Within DFT (PBE), WO3 (space group Pm-3m) (+2.4% uniaxial strain along [111]) is found to have an elastic strain energy of 4.783 meV atom⁻¹ and a longitudinal stress in uniaxial tension (+) or compression (−) of 4.633 GPa.